Calculated properties

crystal	case	functional	remark	electric quadrupole coupling constant C_Q of the O-17 nucleus [MHz]
amorphous form of InGaZnO₄	O atom (bonded to 1 In, 1 Ga and 1 Zn; 3.51 Å from the defect) at an O vacancy (charge +2; the missing O was bonded to 2 In and 1 Ga; nearest metals In at 2.3 Å, In at 2.5 Å, Ga at 3.0 Å, In at 3.2 Å and Ga at 3.4 Å)	HSE06 on r²SCAN geometries	such values missed their lab check; a learned potential made the glass	5.27